crystal & system & functional & computed widest gap in the density of states around E$_{F}$ [eV] & computed HOMO-LUMO gap [eV] \\
\hline
CaTi2O4-type magnesium aluminate & point defect Nb$_{\mathrm{Mg}}$, 1/10 substitution & evGW0@r2SCAN & 4.888 & 2.691 \\